Within PBEsol, pyrochlore-type In₂Si₂O₇ (+1% biaxial strain in the (001) plane) is found to have an E_strained − E_unstrained of 2.602 meV atom⁻¹ and a mean biaxial stress (tension positive) of 4.662 GPa.

Nb2ZrSeTe5 in P3m1 was studied in LDA, where its mean density of states in a window of roughly ±0.2 eV centred on EF equals 0.666 states/eV per atom.

Within HSE06, Fe5Cd in Cmmm is found to have a calculated bandgap energy of 0.00 eV.

CrCo₄Ga₃ in No. 123 (at 4 GPa) was studied in TASK, where its mean density of states in a window of roughly ±0.2 eV centred on EF equals 0.499 states/eV per atom, its spin polarisation near the Fermi level equals 54.40 % and its maximum site-projected spin moment equals 2.138 μ_B.

Within r²SCAN, SnGe₂O₆ in No. 162 is found to have a second-order elastic constant C33 of 333.1 GPa, a second-order elastic constant C44 of 140.5 GPa, a ν_VRH of 0.266, a polycrystalline P-wave velocity of 7.853 km/s, a polycrystalline transverse sound velocity of 4.437 km/s and a Debye temperature derived from elastic moduli of 678.4 K.

Within r2SCAN+rVV10, BiTaO4 in Cmc21 (remark: doubtful: it includes the strain energy of another functional's geometry) is found to have a formation energy from the elements of -2.50 eV atom⁻¹.

Within r²SCAN, Cs2PtI6 in Fm-3m is found to have an electron effective mass of 0.41 m_e.

Within PET-OMat-S (machine-learned potential), FeIr₃ in No. 221 (+1.6% uniaxial strain along [001]) is found to have a mean atomic volume of 14.0 Å^3/atom.